r2SCAN predicts that Ca8Cu3In4N5 [Immm, orthorhombic] has a reflectance trough wavelength of 510 nm and a R at the reflectance dip of 44 %.
r2SCAN predicts that Pd2Ag [C2/m, monoclinic] has a spectral extent of optical hyperbolicity of 0.00 eV and a mean ε2 over 800–2500 nm (interband only, no Drude term) of 37.
r2SCAN+U gives Fe4O3F5 [P-1, triclinic] an energy above the convex hull of 34 meV atom⁻¹ and a ρ of 4.49 g/cm^3.
r2SCAN predicts that Y2MgCu3Ga4 [P-4m2, tetragonal] has an average Bader charge of Y of 1.69 e, an average Bader charge of Mg of 1.52 e, an average Bader charge of Cu of -0.75 e and an average Bader charge of Ga of -0.66 e.
r2SCAN gives ZrFeP [P-62m, hexagonal] a Zr 4d PDOS at EF (states/eV/Zr atom) of 0.40, a Fe 3d PDOS at EF (states/eV/Fe atom) of 0.45 and a P 3p PDOS at EF (states/eV/P atom) of 0.068.
r2SCAN gives FePd6Cu5 [Cmmm, orthorhombic] a μ0M of 0.32 T and a spin polarization at the Fermi level of -38 %.
r2SCAN gives Ba3HfIr2O9 [P6_3/mmc, hexagonal] a CIE L* of 59, a CIELAB red-green coordinate a* of -13, a CIELAB yellow-blue coordinate b* of 23 and a C* value in CIELAB color space of 27.
r2SCAN predicts that Ba2Au2Ga [C2/m, monoclinic] has a worst-axis ρ0λ of 48.6 ×10⁻¹⁶ Ω m².
r2SCAN+U predicts that AcFePuO6 [P312] has an in-plane electron effective mass m*ab of 8.6 mₑ.
r2SCAN gives Ba2MgNiIn6 [R-3m, rhombohedral] an intensity reflection coefficient at 450 nm of 60 %, an intensity reflection coefficient at 550 nm of 61 %, an intensity reflection coefficient at 633 nm of 68 % and an intensity reflection coefficient at 650 nm of 69 %.
r2SCAN predicts that Fe4NiPt4 [I4/mmm] has a Fe 3d PDOS at EF (states/eV/Fe atom) of 0.97, a Ni 3d PDOS at EF (states/eV/Ni atom) of 0.54 and a Pt 5d PDOS at EF (states/eV/Pt atom) of 0.41.
r2SCAN predicts that Na2GaBS4 [I-4] has a formation energy of -0.98 eV atom⁻¹.
r2SCAN predicts that Pb6Sb2O13 [Imm2, orthorhombic] has a VB1–VB2 splitting of 0.00 eV.
r2SCAN shifted to the HSE06 gap gives NaPaGeO5 [C2/c, monoclinic] a 589 nm refractive index along an indicatrix axis inclined at 12° to a of 1.78, a refractive index for 589 nm light polarised parallel to the b-axis of 1.79 and a principal index of refraction at λ = 589 nm with vibration direction 12° from c of 1.84.
r2SCAN gives Y7Rh2S2 [Imm2, orthorhombic] an electric field gradient Vzz at Rh of -11.1 ×10²¹ V/m² and an electric field gradient asymmetry η at the rhodium nucleus of 0.87.
r2SCAN gives SrAgGa [P6_3/mmc, hexagonal] an absorption cross section per particle volume (C_abs/V) for a small sphere immersed in water, 400 to 700 nm of 51 μm²/μm³ and an absorption cross section per particle volume (C_abs/V) for a small sphere immersed in water, 700 to 1350 nm of 7.4 μm²/μm³.
r2SCAN+rVV10 predicts that B3N3H3F3 [R-3c, rhombohedral] has an electric field gradient Vzz at F of 14.0 ×10²¹ V/m² and an electric field gradient asymmetry η at the fluorine nucleus of 0.47.
r2SCAN predicts that Ba2Mg4InGa3 [P-4m2, tetragonal] has a free-carrier plasma energy without interband screening of 4.42 eV, a smallest principal Drude plasma energy ħω_p of 3.76 eV, a lowest bulk plasmon energy of 10.74 eV, a solar energy absorption of an opaque layer of 40 %, a T_vis of a 10 nm film of 30 % and a spectral extent of optical hyperbolicity of 0.00 eV.
r2SCAN predicts that ScCu3Ga2 [P6_3/mmc, hexagonal] has an electric field gradient Vzz at Sc of -0.95 ×10²¹ V/m², an electric field gradient asymmetry η at the scandium nucleus of 0.00, a modulus of the scandium nuclear quadrupole coupling e²Qq/h of 5.03 MHz, a highest NQR transition frequency for Sc of 1.08 MHz, an electric field gradient Vzz at Ga of 5.26 ×10²¹ V/m² and an electric field gradient asymmetry η at the gallium nucleus of 0.00.
r2SCAN predicts that L21 TmPd2Sn has a CIE L* of 80, a CIELAB red-green coordinate a* of -8, a CIELAB yellow-blue coordinate b* of 27 and a C* value in CIELAB color space of 28.
r2SCAN gives Pd8Pt2Al [C2/m] a formation energy of -0.26 eV atom⁻¹.
r2SCAN gives NaSi2N3 [Cmc2_1, orthorhombic] a C11 of 461 GPa, a C12 of 133 GPa, a C13 of 71.2 GPa, a C22 of 358 GPa, a C23 of 93.7 GPa and a C33 of 398 GPa.
r2SCAN gives Y5Ge2Bi [I4/mcm, tetragonal] a plasma energy ħω_p of 1.78 eV, a Fermi-surface rms average of vF of 2.28 ×10⁵ m/s, a ρλ of 38.9 ×10⁻¹⁶ Ω m², a minimum plasma energy ħω_p of 1.61 eV, a maximum plasma frequency of 2.08 eV and a resistivity × MFP along the best axis of 30.3 ×10⁻¹⁶ Ω m².
HSE06 predicts that Ag3GeP7 [P21/m] has a calculated energy gap of 0.77 eV.
r2SCAN predicts that Sr5Al9 [R-3m, rhombohedral] has an interband ε2 at 3 eV of 14 and an interband ε2 at 5 eV of 4.6.
r2SCAN+rVV10 gives In6GeBr8 [R-3] a modulus of the germanium nuclear quadrupole coupling e²Qq/h of 3.97 MHz and a highest NQR transition frequency for Ge of 0.661 MHz.
r2SCAN predicts that ScCr2Ga4 [I4/mmm, tetragonal] has a plasma energy ħω_p of 3.01 eV, a Fermi-surface rms average of vF of 4.12 ×10⁵ m/s, a ρλ of 22.9 ×10⁻¹⁶ Ω m², a minimum plasma energy ħω_p of 2.61 eV, a maximum plasma frequency of 3.19 eV and a resistivity × MFP along the best axis of 21.0 ×10⁻¹⁶ Ω m².
r2SCAN gives IrZn8Ga2 [C2/m, monoclinic] a worst-axis ρ0λ of 21.6 ×10⁻¹⁶ Ω m².
r2SCAN predicts that Hf6RhSb2 [P-62m, hexagonal] has a worst-axis ρ0λ of 58.2 ×10⁻¹⁶ Ω m².
r2SCAN predicts that In2PaTaO8 [Cmmm] has a mh* along a of 0.49 mₑ, a c-axis hole effective mass of 2.4 mₑ and a hole effective mass along b of 7.5 mₑ.
HSE06 gives Sr6Sb2AsS [P2_1/c, monoclinic] a calculated energy gap of 0.00 eV.
r2SCAN+rVV10 gives RbPdPSe4 [I4/mcm, tetragonal] an effective mass of electrons of 0.58 mₑ.